First-principles data

r2SCAN predicts that Zr4Zn2O (C2/m) has a first-stage gravimetric Mg uptake capacity of 1.7 %.
r2SCAN predicts that Gd4Cu2O (I4/mmm) has a first-stage gravimetric Mg uptake capacity of 7.3 %.
r2SCAN gives HoB3 (Pmc21) a first-stage gravimetric Mg uptake capacity of 36.9 %.
r2SCAN gives Lu3InO (Pm-3m) a first-stage gravimetric Mg uptake capacity of 3.3 %.